Formula; Space group; Theory; Width of the clear window above the lowest plasmon [eV]; Width of the hyperbolic range of photon energy [eV]; Chroma C*; Lightness L*; Redness a*; Yellowness b*
Li2Al; Cmcm, orthorhombic; r2SCAN; 0.00; 0.00; 3; 79; 2; -2
Ba2AlGeF2; P6_3/mmc, hexagonal; r2SCAN+rVV10; 0.43; 0.50; 19; 61; 5; -18